crystal; symmetry; functional; formation energy [eV/atom]
CsNbI4Cl2; Cm; HSEsol; -1.06
Ca₃Fe₃Mn₂O₁₂; P1; r²SCAN; -2.24
CoLiN; P2₁/c; r2SCAN+rVV10; -0.28
Ca₂Cl₂O; P3̄m1; r2SCAN+rVV10; -2.85
Ga₃Lu₂Ni; Cm; r²SCAN; -0.67
LiAgB2O4; P21; r2SCAN+rVV10; -2.10
AgBr₄Rb; P2₁/c; r2SCAN+rVV10; -0.81
RhCd2H; P4/mmm; r²SCAN; -0.02
CaP₂Sn₂; R3̄m; r²SCAN; -0.59
Al₅Nb; P4/nmm; r²SCAN; -0.27
AsCMnNa₃O₃; P2₁; r²SCAN; -1.41
MnSi₂Zr; Immm; r²SCAN; -0.64
Be₂H₆Mg; C2/m; r2SCANh; -0.12
NaLa2Ni2N3; I4/mmm; GGA-PBE; -0.69
CaMn₆O₁₀; C2; PBE+U; -2.06
AuLiS₂; C2/m; HSE06+D3; -0.50
MnVO4; C2/c; r2SCAN+U; -2.21
ThCr2Si2-type Co₂LaSi₂; I4/mmm; r²SCAN; -0.65
As₃BiIr₄; Imm2; r²SCAN; -0.07
S₄SiTl₄; I4̄; GGA-PBE; -0.52
ClIO₂Tb₂; P4mm; optB86b-vdW; -3.09
CsIO₂; Amm2; r2SCAN+rVV10; -0.94
BiLiS₂; P3m1; GGA-PBE; -0.76
NaMnSi; P4/nmm; r²SCAN; -0.09